DFT results

Within DFT-PBE, ordered HgSe0.5Te0.5 (R3m) is found to have a V/N of 34 Å³/atom.